Computed values

Formula & Symmetry & Functional & Result \\
\hline
Cs$_{6}$CdO$_{4}$ & P6$_{3}$mc, No. 186 & r2SCAN+rVV10 & 5p-projected electron count per Cs site in the occupied bands 5.9; Cs 5p-band center vs. VBM (occupied states) -8.50 eV; 4d-projected electron count per Cd site in the occupied bands 10; Cd 4d-band center vs. VBM (occupied states) -6.50 eV; 2p-projected electron count per O site in the occupied bands 5.4; O 2p-band center vs. VBM (occupied states) -0.53 eV \\
Pd$_{12}$Cu$_{3}$Sn & P4/mmm, No. 123 & r²SCAN & 5p-projected electron count per Sn site in the occupied bands 2.4; barycentre of the filled part of the Sn 5p band referenced to the Fermi energy -4.34 eV \\
HfZrSb & I4/mmm, No. 139 & r²SCAN & 5d-projected electron count per Hf site in the occupied bands 3.1; barycentre of the filled part of the Hf 5d band referenced to the Fermi energy -2.19 eV; 4d-projected electron count per Zr site in the occupied bands 3.3; barycentre of the filled part of the Zr 4d band referenced to the Fermi energy -1.68 eV; 5s-projected electron count per Sb site in the occupied bands 1.4; barycentre of the filled part of the Sb 5s band referenced to the Fermi energy -10.57 eV \\
Ba$_{2}$RhPaO$_{6}$ & Fm-3m, No. 225 & r²SCAN & 5f-projected electron count per Pa site in the occupied bands 1.6; Pa 5f-band center vs. VBM (occupied states) -3.14 eV; 2p-projected electron count per O site in the occupied bands 4.8; O 2p-band center vs. VBM (occupied states) -3.47 eV \\
Li$_{2}$PaTe$_{3}$ & C2/m, No. 12 & r2SCAN+rVV10 & 6d-projected electron count per Pa site in the occupied bands 2.5; 5f-projected electron count per Pa site in the occupied bands 1.8; Pa 5f-band center vs. VBM (occupied states) -0.72 eV; 5s-projected electron count per Te site in the occupied bands 1.7; Te 5s-band center vs. VBM (occupied states) -10.87 eV; 5p-projected electron count per Te site in the occupied bands 4.6 \\
Nb$_{2}$Pd & Fmmm, No. 69 & r²SCAN & 4d-projected electron count per Nb site in the occupied bands 4.2; barycentre of the filled part of the Nb 4d band referenced to the Fermi energy -1.95 eV; 4d-projected electron count per Pd site in the occupied bands 9.2; barycentre of the filled part of the Pd 4d band referenced to the Fermi energy -3.45 eV \\
C35H38O5 & P1 & r2SCAN+rVV10 & 2p-projected electron count per C site in the occupied bands 2.9; C 2p-band center vs. VBM (occupied states) -4.16 eV; 1s-projected electron count per H site in the occupied bands 0.7; H 1s-band center vs. VBM (occupied states) -5.07 eV; 2p-projected electron count per O site in the occupied bands 4.7; O 2p-band center vs. VBM (occupied states) -3.62 eV \\
C$_{12}$H$_{12}$N$_{2}$O$_{16}$Yb$_{2}$ & P-1, No. 2 & r2SCAN+rVV10 & 2p-projected electron count per N site in the occupied bands 3.1; N 2p-band center vs. VBM (occupied states) -4.55 eV; 1s-projected electron count per H site in the occupied bands 0.5; H 1s-band center vs. VBM (occupied states) -5.37 eV; 5d-projected electron count per Yb site in the occupied bands 1.2; Yb 5d-band center vs. VBM (occupied states) -4.44 eV \\
Sc$_{6}$Co$_{2}$Te & Immm, No. 71 & r²SCAN & 5p-projected electron count per Te site in the occupied bands 4.5; barycentre of the filled part of the Te 5p band referenced to the Fermi energy -5.08 eV \\
YCo2Sn2 & P21/m & r²SCAN & 5p-projected electron count per Sn site in the occupied bands 3.0; barycentre of the filled part of the Sn 5p band referenced to the Fermi energy -3.23 eV \\
SrMgInGe2 & I-4m2 & r²SCAN & 4p-projected electron count per Ge site in the occupied bands 3.4; barycentre of the filled part of the Ge 4p band referenced to the Fermi energy -2.75 eV \\
RhSi & P21/c & r²SCAN & 4d-projected electron count per Rh site in the occupied bands 8.4; barycentre of the filled part of the Rh 4d band referenced to the Fermi energy -3.77 eV; 3p-projected electron count per Si site in the occupied bands 2.6; barycentre of the filled part of the Si 3p band referenced to the Fermi energy -5.12 eV \\
C$_{6}$H$_{6}$ClN & Pnma, No. 62 & r2SCAN+rVV10 & 3p-projected electron count per Cl site in the occupied bands 5.1; Cl 3p-band center vs. VBM (occupied states) -4.00 eV \\
Ni$_{6}$AlB$_{3}$ & Cmc2$_{1}$, No. 36 & r²SCAN & 3d-projected electron count per Ni site in the occupied bands 8.8; barycentre of the filled part of the Ni 3d band referenced to the Fermi energy -2.49 eV; 3p-projected electron count per Al site in the occupied bands 2.2; barycentre of the filled part of the Al 3p band referenced to the Fermi energy -5.09 eV; 2p-projected electron count per B site in the occupied bands 2.8; barycentre of the filled part of the B 2p band referenced to the Fermi energy -4.79 eV \\
NiAsTe4 & P2/m & r2SCAN+rVV10 & 3d-projected electron count per Ni site in the occupied bands 8.8; barycentre of the filled part of the Ni 3d band referenced to the Fermi energy -2.54 eV; 4s-projected electron count per As site in the occupied bands 1.8; barycentre of the filled part of the As 4s band referenced to the Fermi energy -11.01 eV; 4p-projected electron count per As site in the occupied bands 3.1; barycentre of the filled part of the As 4p band referenced to the Fermi energy -4.47 eV \\
SrLaIn2 & P4/mmm & r²SCAN & 5p-projected electron count per In site in the occupied bands 2.3; barycentre of the filled part of the In 5p band referenced to the Fermi energy -1.34 eV \\
Ru$_{6}$Ga$_{5}$Al & Cmmm, No. 65 & r²SCAN & 4d-projected electron count per Ru site in the occupied bands 7.5; barycentre of the filled part of the Ru 4d band referenced to the Fermi energy -2.09 eV; 4s-projected electron count per Ga site in the occupied bands 0.9; barycentre of the filled part of the Ga 4s band referenced to the Fermi energy -7.51 eV; 4p-projected electron count per Ga site in the occupied bands 2.0; barycentre of the filled part of the Ga 4p band referenced to the Fermi energy -3.96 eV \\
CaSc$_{4}$Rh$_{5}$ & P4/mmm, No. 123 & r²SCAN & 3d-projected electron count per Sc site in the occupied bands 1.8; barycentre of the filled part of the Sc 3d band referenced to the Fermi energy -2.53 eV; 4d-projected electron count per Rh site in the occupied bands 8.5; barycentre of the filled part of the Rh 4d band referenced to the Fermi energy -2.56 eV \\
YSc$_{3}$Se$_{2}$ & C2/m, No. 12 & r²SCAN & 4d-projected electron count per Y site in the occupied bands 2.2; 3d-projected electron count per Sc site in the occupied bands 1.9; barycentre of the filled part of the Sc 3d band referenced to the Fermi energy -1.22 eV; 4p-projected electron count per Se site in the occupied bands 4.7; barycentre of the filled part of the Se 4p band referenced to the Fermi energy -4.78 eV \\
MgZn$_{3}$Sb$_{3}$ & R-3, No. 148 & r²SCAN & 3d-projected electron count per Zn site in the occupied bands 10; barycentre of the filled part of the Zn 3d band referenced to the Fermi energy -7.32 eV; 5s-projected electron count per Sb site in the occupied bands 1.8; barycentre of the filled part of the Sb 5s band referenced to the Fermi energy -9.13 eV; 5p-projected electron count per Sb site in the occupied bands 4.4; barycentre of the filled part of the Sb 5p band referenced to the Fermi energy -2.41 eV \\
TlAg$_{2}$CaF$_{8}$ & P2/m, No. 10 & r²SCAN & 6s-projected electron count per Tl site in the occupied bands 0.7; barycentre of the filled part of the Tl 6s band referenced to the Fermi energy -6.76 eV; 6p-projected electron count per Tl site in the occupied bands 0.5; barycentre of the filled part of the Tl 6p band referenced to the Fermi energy -4.77 eV; 4d-projected electron count per Ag site in the occupied bands 9.6; barycentre of the filled part of the Ag 4d band referenced to the Fermi energy -1.70 eV \\
C$_{10}$H$_{12}$MnO$_{4}$P & P-1, No. 2 & r2SCAN+rVV10 & 3d-projected electron count per Mn site in the occupied bands 6.0; Mn 3d-band center vs. VBM (occupied states) -1.71 eV; 1s-projected electron count per H site in the occupied bands 0.7; H 1s-band center vs. VBM (occupied states) -4.73 eV; 2p-projected electron count per C site in the occupied bands 2.7; C 2p-band center vs. VBM (occupied states) -4.79 eV \\
Zr$_{3}$PtAl$_{3}$Ge$_{2}$ & P-62m, No. 189 & r²SCAN & 4d-projected electron count per Zr site in the occupied bands 3.2; barycentre of the filled part of the Zr 4d band referenced to the Fermi energy -2.43 eV; 5d-projected electron count per Pt site in the occupied bands 8.9; barycentre of the filled part of the Pt 5d band referenced to the Fermi energy -4.86 eV; 3p-projected electron count per Al site in the occupied bands 2.2; barycentre of the filled part of the Al 3p band referenced to the Fermi energy -4.12 eV \\
Ta5Nb4Sn2 & P-1 & r²SCAN & 5d-projected electron count per Ta site in the occupied bands 4.0; barycentre of the filled part of the Ta 5d band referenced to the Fermi energy -1.85 eV; 4d-projected electron count per Nb site in the occupied bands 4.3; barycentre of the filled part of the Nb 4d band referenced to the Fermi energy -1.81 eV; 5s-projected electron count per Sn site in the occupied bands 1.3; barycentre of the filled part of the Sn 5s band referenced to the Fermi energy -8.11 eV \\